| compound | system | functional | remark | thermochemical threshold energy at 0 K [eV] |
|---|---|---|---|---|
| dissociative attachment of a free electron to NbI₄ (gas phase, products NbI₃⁻ and I) | - | PBE0-D3(BJ)//ωB97X-D3(BJ) | not checked against measurements | 0.32 |
| the gas-phase dissociative ionization e⁻ + FeBr(CO) → Fe(CO)⁺ + Br + 2 e⁻ | - | ωB97M-V//ωB97X-D3(BJ) | not checked against measurements; unsure, as CCSD(T) disagrees | 10.66 |
| gas-phase dissociative electron attachment e⁻ + BiMe2 → BiMe⁻ + CH3 | - | r2SCAN-D4//ωB97X-D3(BJ) | not checked against measurements | 0.62 |
| dissociative attachment process e + FeH(CO)₂ → H⁻ + Fe(CO)₂ in the gas phase | - | CCSD(T)//ωB97X-D3(BJ) | not checked against measurements; a ground state's spin is unsure; spin-contaminated | 1.50 |
| gas-phase dissociative electron attachment e⁻ + RuCpH(CO) → RuCpH⁻ + CO | - | r2SCAN-D4//ωB97X-D3(BJ) | not checked against measurements; a ground state's spin is unsure | 1.92 |
| gas-phase dissociative electron attachment e⁻ + RuCp(allyl) → RuCp⁻ + allyl | - | PBE0-D3(BJ)//ωB97X-D3(BJ) | not checked against measurements; a ground state's spin is unsure | 3.25 |
| gas-phase dissociative electron attachment e⁻ + BCl2(dmae) → BCl(dmae) + Cl⁻ | dmae: 2-dimethylaminoethoxo | r2SCAN-D4//ωB97X-D3(BJ) | not checked against measurements | 1.40 |
| ion-pair production in the gas phase (e + ClNO₂ → NO₂⁺ + Cl⁻ + e) | - | CCSD(T)//ωB97X-D3(BJ) | not checked against measurements | 7.41 |
| gas-phase dissociative ionization e⁻ + SiH2(SMe) → SiH2 + SMe⁺ + 2 e⁻ | - | B2GP-PLYP-D3(BJ)//ωB97X-D3(BJ) | not checked against measurements | 11.90 |
| gas-phase ion-pair formation e⁻ + GaMe2(OiPr) → GaMe(OiPr)⁺ + CH3⁻ + e⁻ | - | CCSD(T)//ωB97X-D3(BJ) | not checked against measurements | 9.55 |
| ion-pair production in the gas phase (e + BCl₂(NSi₂H₆) → BCl(NSi₂H₆)⁺ + Cl⁻ + e) | - | CCSD(T)//ωB97X-D3(BJ) | not checked against measurements | 7.78 |
| e + SbOF₃ → F + SbOF₂+ + 2e (dissociative ionization, gas phase) | - | r2SCAN-D4//ωB97X-D3(BJ) | not checked against measurements; a ground state's spin is unsure | 14.86 |
| e + VO(NH₂)₂ → O + V(NH₂)₂+ + 2e (dissociative ionization, gas phase) | - | CCSD(T)//ωB97X-D3(BJ) | not checked against measurements; some of this molecule's thresholds have a large triples correction | 13.88 |
| the gas-phase dissociative electron attachment e⁻ + MoF2(NH2) → MoF2 + NH2⁻ | - | r2SCAN-D4//ωB97X-D3(BJ) | not checked against measurements | 3.13 |
| the gas-phase dissociative ionization e⁻ + SbHF2 → SbF2 + H⁺ + 2 e⁻ | - | B2GP-PLYP-D3(BJ)//ωB97X-D3(BJ) | not checked against measurements | 16.19 |
| gas-phase ion-pair formation e⁻ + TiCpH3 → TiCpH2⁺ (rearranged) + H⁻ + e⁻ | - | ωB97M-V//ωB97X-D3(BJ) | not checked against measurements; unsure, as CCSD(T) disagrees | 7.88 |
| the gas-phase dissociative electron attachment e⁻ + Rh(EtCp)2 → Rh(EtCp) + EtCp⁻ | - | B2GP-PLYP-D3(BJ)//ωB97X-D3(BJ) | not checked against measurements | 2.53 |
| dissociative attachment of a free electron to CBr₃ (gas phase, products CBr₂⁻ and Br) | - | B2GP-PLYP-D3(BJ)//ωB97X-D3(BJ) | not checked against measurements | 0.41 |
| gas-phase dissociative electron attachment e⁻ + EtOH → C2H5⁻ + OH | parent molecule: ethanol | CCSD(T)//ωB97X-D3(BJ) | not checked against measurements | 4.18 |
| dissociative attachment of a free electron to WO(NH₂)₂ (gas phase, products W(NH₂)₂⁻ and O) | - | r2SCAN-D4//ωB97X-D3(BJ) | not checked against measurements | 7.64 |
| the gas-phase dissociative ionization e⁻ + WO → W⁺ + O + 2 e⁻ | - | CCSD(T)//ωB97X-D3(BJ) | not checked against measurements; a large triples correction; includes a large, rough spin-orbit shift; a ground state's spin is unsure | 15.04 |
| the gas-phase dissociative electron attachment e⁻ + Me2C=CH2 → CH3CCH2⁻ + CH3 | parent molecule: isobutene | CCSD(T)//ωB97X-D3(BJ) | not checked against measurements | 3.54 |
| gas-phase dissociative electron attachment e⁻ + SiEt(NMe2)2 → Si(NMe2)2 + C2H5⁻ | - | ωB97M-V//ωB97X-D3(BJ) | not checked against measurements | 1.72 |
| ion-pair production in the gas phase (e + SnHBr → SnBr⁺ + H⁻ + e) | - | B2GP-PLYP-D3(BJ)//ωB97X-D3(BJ) | not checked against measurements | 8.94 |
| the gas-phase dissociative electron attachment e⁻ + YOCl → YCl + O⁻ | - | r2SCAN-D4//ωB97X-D3(BJ) | not checked against measurements | 5.64 |
| gas-phase dissociative electron attachment e⁻ + InMe2(SiMe3) → InMe2 + SiMe3⁻ | - | ωB97M-V//ωB97X-D3(BJ) | not checked against measurements | 1.79 |
| the gas-phase dissociative electron attachment e⁻ + SiMeBr2 → SiBr2⁻ + CH3 | - | PBE0-D3(BJ)//ωB97X-D3(BJ) | not checked against measurements | 0.63 |
| gas-phase dissociative electron attachment e⁻ + Fe(acac) → Fe⁻ + acac | acac: acetylacetonato | ωB97M-V//ωB97X-D3(BJ) | not checked against measurements; a ground state's spin is unsure | 3.11 |
| gas-phase DEA channel Ga(GeH₃)Cl₂ + e⁻ → GaCl₂ + GeH₃⁻ | - | B2GP-PLYP-D3(BJ)//ωB97X-D3(BJ) | not checked against measurements | 1.37 |
| gas-phase dissociative electron attachment e⁻ + Ir(allyl)2 → Ir(allyl)⁻ + allyl | - | r2SCAN-D4//ωB97X-D3(BJ) | not checked against measurements | 2.77 |
| CF₃CHCF⁻ formation from gas-phase CF₃CH=CF₂ by electron attachment with loss of a neutral fluorine atom | parent molecule: 1,1,3,3,3-pentafluoropropene | ωB97M-V//ωB97X-D3(BJ) | not checked against measurements | 3.08 |
| gas-phase DEA channel ZrF(OH) + e⁻ → ZrF + OH⁻ | - | r2SCAN-D4//ωB97X-D3(BJ) | not checked against measurements; a ground state's spin is unsure | 3.94 |